crystal  case  functional  remark  result
Si vacancy near the interface in a HfO2/SiO2/Si0.75Ge0.25(001) stack, Si0.75Ge0.25 strained to Si  1.6 Å deep in Si0.75Ge0.25 at the lower interface 4, Si0.75Ge0.25(001)/SiO2, 4 Si neighbours  HISS  one site in one model; one charge is only metastable; the defect moves or rebonds away from this site; includes a wider rearrangement of the stack; the same calculation in HSE06 missed its lab check  defect transition level (+2/+1) above E_V of Si0.75Ge0.25 -0.18 eV
a Si vacancy near the interface of SiO2 on Si0.75Ge0.25(110) strained to Si  6.5 Å into the Si0.75Ge0.25 from interface 2, at a site bonded to 2 Ge + 2 Si  HISS  one site in one model; one charge is only metastable; the same calculation in HSE06 missed its lab check  defect transition level (+2/+1) above E_V of Si0.75Ge0.25 -0.25 eV
V_Si close to the interface of Si grown pseudomorphically on Si0.75Ge0.25(001)  2.1 Å from the interface 1 plane, in Si0.75Ge0.25, coordinated to 4 Si  HSE  one site in one model; a nearby site is lower; a lower state of another sort isn't counted; this method missed its lab check  defect transition level (+1/0) above E_V of Si0.75Ge0.25 0.04 eV; trap depth below the Si0.75Ge0.25 conduction band edge, +1/0 transition 0.97 eV; (+1/0) charge transition level above the Si VBM 0.20 eV; separation of the Si conduction-band bottom from the +1/0 charge-state transition level, E_CBM − ε 0.78 eV; defect transition level (0/-1) above E_V of Si0.75Ge0.25 0.48 eV; trap depth below the Si0.75Ge0.25 conduction band edge, 0/-1 transition 0.53 eV